DFT results

crystal & system & functional & length of the new Si-O bond in the product [Å] \\
\hline
hydroxylated monoclinic HfO2(-111), with 2.3 terminal OH and 2.3 bridging OH per nm² & reaction O-H* + SiH3Me → O-SiH2Me* + H2 (first ligand exchange), 1.31 nm² cell & r2SCAN+rVV10 & 1.62 \\
α-quartz SiO$_{2}$(10-10) (7.6 vicinal silanols nm⁻²) & reaction O-H* + SiH3(NiPr2) → O-SiH3* + HNiPr2 (first ligand exchange), 1.31 nm² cell & r2SCAN+rVV10 & 1.67 \\